Simulation summary

crystal & symmetry & case & functional & remark & result \\
\hline
SnSSe & P63mc & neutral Sn-on-Se antisite, 24-atom cell & HSE06+D3(BJ) & doubtful: a label or description may not fit the structure that was computed & calculated electronic gap between occupied and empty levels 0.000 eV \\
Ga5As3Sb2 & Cm & - & DFT-LDA & - & calculated electronic gap between occupied and empty levels 0.000 eV \\
chalcopyrite CuGaS2 & - & Ge-on-Ga substitution (GeGa), 1/8 substitution & AM05 & - & calculated electronic gap between occupied and empty levels 0.000 eV \\
epsilon-InSe & - & Fe-on-Se substitution (FeSe) (site 1 of 2), x_Fe = 25% & HSE & doubtful: the moment doesn't fit the electron count, so bands are partly filled on this k-mesh & calculated electronic gap between occupied and empty levels 0.000 eV; net spin magnetic moment per cell 2.879 μB; largest local spin magnetic moment μ_spin 2.876 μB \\